First-principles data

| crystal | space group | theory | result | experimental value |
|---|---|---|---|---|
| cubic Ba₂GdTaO₆ | Fm-3m, no. 225 | GGA-PBEsol | theoretical density 7.736 g cm⁻³; mean NN distance 2.218 Å; unit cell dimension a 8.475 Å; average distance from the Gd site to its 6 nearest neighbors 2.247 Å | - |
| tetragonal CaAu₂Si₂ | I4/mmm, no. 139 | r²SCAN | theoretical density 8.636 g cm⁻³; mean NN distance 2.601 Å; unit cell dimension a 4.331 Å; lattice constant c 10.05 Å; average distance from the Si site to its 5 nearest neighbors 2.506 Å | a = 4.32, c = 10.02 Å (ThCr2Si2 type, single crystal, X-ray diffraction) |
| tetragonal AuPt₂Zn | P4/mmm, no. 123 | r²SCAN | theoretical density 17.64 g cm⁻³; mean NN distance 2.780 Å; unit cell dimension a 3.976 Å; lattice constant c 3.886 Å; average distance from the Pt site to its 12 nearest neighbors 2.790 Å | - |
| rhombohedral CuGe₄S₂Se₃ | R3m, no. 160 | GGA-PBEsol | theoretical density 5.337 g cm⁻³; mean NN distance 2.513 Å; unit cell dimension a 3.768 Å; average distance from the Cu site to its 3 nearest neighbors 2.199 Å | - |